V$_2$AuCu (space group P4mm) by rev-vdW-DF2 => calculated band gap 0.00 eV
Mn$_2$CrSn (space group F$\bar{4}$3m) by r²SCAN => volume per atom 17.0 Å³/atom
In$_3$GaSe$_2$S$_2$ (space group R3m) by HSE06+D3(BJ) (remark: without LO-TO splitting) => top zone-centre optical mode 302 cm⁻¹
Cu$_6$Zn$_2$N (space group P4/mmm) by vdW-DF (remark: doubtful: it includes the strain energy of another functional's geometry) => ΔE$_f$ 0.13 eV atom⁻¹
Ca$_2$ZrSnN$_4$ (space group P2/m) by GLLB-SC (remark: doubtful) => m$_e$* 0.46 m0
Na$_2$TaBiO$_6$ (space group R3), under biaxial strain of +1.6% in the (0001) plane by r²SCAN => ε(0) 80.3
InGa$_3$P$_2$Sb$_2$ (space group Pm), -4.5% [100] uniaxial strain by r²SCAN (remark: without LO-TO splitting) => top zone-centre optical mode 359 cm⁻¹
Cd2Mg3S2Te3 (space group R3m), -1% biaxial strain in the (0001) plane by rSCAN => calculated band gap 0.99 eV